BAs (F-43m) with 3.12% of the As atoms replaced by S (1.1×10²¹ cm⁻³), periodic charge-neutral doping, pristine r2SCAN lattice constants, SOC not included by LAK on r2SCAN geometries (remark: the same calculation in HSE06 missed its lab check) => computed change in the band gap on doping (between the host-like band edges) -0.029 eV
Te-doped InN (P63mc, 2.78% of N sites substituted, 8.9×10²⁰ cm⁻³), periodic charge-neutral doping, pristine r2SCAN lattice constants, SOC not included by LAK on r2SCAN geometries (remark: the same calculation in HSE06 missed its lab check) => computed change in the band gap on doping (between the host-like band edges) -0.016 eV
Ti_Zn-doped Zn2SnO4 (P4122) at 3.12% Zn-site occupancy, 7.7×10²⁰ cm⁻³, dopants: neutral and periodic, site neighbors: 6 O, lattice: undoped r2SCAN, SOC: off by TASK on r2SCAN geometries (remark: the same calculation in HSE06 missed its lab check) => computed change in the band gap on doping (between the host-like band edges) -0.016 eV
Lu-substituted InGaZnO4 (R3m, 11.1% of the Ga sublattice, 1.4×10²¹ cm⁻³), ordered uncharged dopants in a crystal with separate gallium and zinc layers, r2SCAN-optimized lattice of the undoped material, spin-orbit effects ignored by HSE06 on r2SCAN geometries (remark: this method missed its lab check) => computed change in the band gap on doping (between the host-like band edges) 0.100 eV
SiGe (F-43m) with Be on 6.25% of the Ge sites (1.5×10²¹ cm⁻³), ordered alloy, periodic array of neutral dopants, at the undoped r2SCAN lattice, no spin-orbit coupling by LAK on r2SCAN geometries (remark: the same calculation in HSE06 missed its lab check) => computed change in the band gap on doping (between the host-like band edges) -0.131 eV
F-43m CdTe containing 2.3×10²⁰ cm⁻³ of Na_Cd defects (1.56% of Cd sites), neutral dopants in a periodic supercell, lattice constants fixed at the undoped r2SCAN+rVV10 values, without SOC by LAK on r2SCAN geometries (remark: the same calculation in HSE06 missed its lab check) => computed change in the band gap on doping (between the host-like band edges) 0.013 eV
2H-MoSe2 (P63/mmc) with Ti on 4.17% of the Mo sites (6.7×10²⁰ cm⁻³), bulk layered crystal, periodic array of neutral dopants, at the undoped r2SCAN+rVV10 lattice, no spin-orbit coupling by r2SCAN on r2SCAN+rVV10 geometries (remark: the same calculation in HSE06 missed its lab check) => computed change in the band gap on doping (between the host-like band edges) -0.074 eV
InGaZnO4 (R3m) with Ce on 11.1% of the In sites (1.4×10²¹ cm⁻³), crystal with Ga and Zn in separate layers, periodic array of neutral dopants, at the undoped r2SCAN lattice, no spin-orbit coupling by HSE06 on r2SCAN geometries (remark: this method missed its lab check; other states lie between the host-like edges) => computed change in the band gap on doping (between the host-like band edges) 0.175 eV
C-doped GaAlAs2 (P-4m2, 3.12% of Al sites substituted, 3.4×10²⁰ cm⁻³), ordered alloy, periodic dopants in charge state q = 0, undoped lattice parameters from r2SCAN, w/o SOC by DFT (r2SCAN) (remark: not checked against measurements) => computed change in the band gap on doping (between the host-like band edges) -0.043 eV
cubic SrTiO3 (Pm-3m) with Cl on 4.17% of the O sites (2.1×10²¹ cm⁻³), periodic array of neutral dopants, at the undoped r2SCAN lattice, no spin-orbit coupling by TASK on r2SCAN geometries (remark: the same calculation in HSE06 missed its lab check; forms that distort the whole host were lower) => computed change in the band gap on doping (between the host-like band edges) 0.135 eV
F-43m GaP containing 7.7×10²⁰ cm⁻³ of B_Ga defects (3.12% of Ga sites), periodic charge-neutral doping, pristine r2SCAN lattice constants, SOC not included by LAK on r2SCAN geometries (remark: the same calculation in HSE06 missed its lab check) => computed change in the band gap on doping (between the host-like band edges) -0.046 eV
anatase TiO2 (I41/amd) with a 1.56% Ge fraction on the Ti sublattice (4.6×10²⁰ cm⁻³), periodic charge-neutral doping, pristine r2SCAN lattice constants, SOC not included by DFT (r2SCAN) (remark: the same calculation in HSE06 missed its lab check) => computed change in the band gap on doping (between the host-like band edges) 0.020 eV
GaP (F-43m) with 6.25% of the P atoms replaced by Si (1.5×10²¹ cm⁻³), periodic charge-neutral doping, pristine r2SCAN lattice constants, SOC not included by DFT (r2SCAN) (remark: the same calculation in HSE06 missed its lab check) => computed change in the band gap on doping (between the host-like band edges) -0.190 eV
hexagonal GaN (P63mc) with Ti substituting for 6.25% of the Ga atoms (2.7×10²¹ cm⁻³), periodic array of neutral dopants, undoped r2SCAN lattice, site symmetry m, no SOC by LAK on r2SCAN geometries (remark: the same calculation in HSE06 missed its lab check; another form is close in energy, and other methods may prefer it; dopant states pin the Fermi level, so the carrier count is an estimate) => computed change in the band gap on doping (between the host-like band edges) 0.207 eV
2H-WS2:V (P63/mmc, [V] = 5.7×10²⁰ cm⁻³, 3.12% of W sites), bulk layered host at its undoped r2SCAN+rVV10 lattice constants, regularly spaced neutral dopants, without spin-orbit effects by LAK on r2SCAN+rVV10 geometries (remark: the same calculation in HSE06 missed its lab check) => computed change in the band gap on doping (between the host-like band edges) -0.048 eV
Sn-doped InAlP2 (P-4m2, 3.12% of In sites substituted, 3.4×10²⁰ cm⁻³), ordered alloy, periodic dopants in charge state q = 0, undoped lattice parameters from r2SCAN, w/o SOC by TASK on r2SCAN geometries (remark: not checked against measurements; the band edge that is followed isn't the host's outermost in this method; its carriers are neither clearly free nor bound) => computed change in the band gap on doping (between the host-like band edges) -0.025 eV
4H-SiC (P63mc) with a substitutional Mg concentration of 1.3×10²¹/cm³ (2.78% of C lattice sites), periodic array of neutral dopants, site beside 4 Si (quasi-cubic), at the undoped r2SCAN lattice, site symmetry 1, no spin-orbit coupling by LAK on r2SCAN geometries (remark: not checked against measurements; another form is close in energy, and other methods may prefer it; other states lie between the host-like edges) => computed change in the band gap on doping (between the host-like band edges) 0.237 eV
F-43m InSb containing 9.0×10²⁰ cm⁻³ of Ge_Sb defects (6.25% of Sb sites), neutral dopants in a periodic supercell, lattice constants fixed at the undoped r2SCAN+rVV10 values, without SOC by TASK on r2SCAN geometries (remark: the same calculation in HSE06 missed its lab check) => computed change in the band gap on doping (between the host-like band edges) -0.060 eV
BAs (F-43m) with 3.12% of the As atoms replaced by Te (1.1×10²¹ cm⁻³), periodic charge-neutral doping, pristine r2SCAN lattice constants, SOC not included by LAK on r2SCAN geometries (remark: the same calculation in HSE06 missed its lab check) => computed change in the band gap on doping (between the host-like band edges) -0.048 eV
Zn2SnO4 (P4122) with Sb on 6.25% of the Zn sites (1.5×10²¹ cm⁻³), periodic array of neutral dopants, site beside 4 O, at the undoped r2SCAN lattice, site symmetry 2, no spin-orbit coupling by HSE06 on r2SCAN geometries (remark: this method missed its lab check) => computed change in the band gap on doping (between the host-like band edges) 0.438 eV
BP (F-43m) with 6.25% of the B atoms replaced by Be (2.7×10²¹ cm⁻³), periodic charge-neutral doping, pristine r2SCAN lattice constants, SOC not included by TASK on r2SCAN geometries (remark: the same calculation in HSE06 missed its lab check) => computed change in the band gap on doping (between the host-like band edges) -0.091 eV
4H-SiC (P63mc) with V on 1.56% of the Si sites (7.6×10²⁰ cm⁻³), periodic array of neutral dopants, site beside 4 C (quasi-cubic), at the undoped r2SCAN lattice, site symmetry m, no spin-orbit coupling by HSE06 on r2SCAN geometries (remark: not checked against measurements; another form is close in energy, and other methods may prefer it; other states lie between the host-like edges) => computed change in the band gap on doping (between the host-like band edges) 0.002 eV, computed gap between the doped cell's filled and empty bands (at the sampled k-points) 2.406 eV
InP (F-43m) with 6.25% of the In atoms replaced by B (1.2×10²¹ cm⁻³), neutral dopants in a periodic supercell, lattice constants fixed at the undoped r2SCAN+rVV10 values, without SOC by DFT (r2SCAN) (remark: the same calculation in HSE06 missed its lab check) => computed change in the band gap on doping (between the host-like band edges) -0.229 eV
GaAs (F-43m) with 6.25% of the Ga atoms replaced by Hf (1.4×10²¹ cm⁻³), periodic charge-neutral doping, pristine r2SCAN lattice constants, SOC not included by DFT (r2SCAN) (remark: not checked against measurements) => computed change in the band gap on doping (between the host-like band edges) 0.345 eV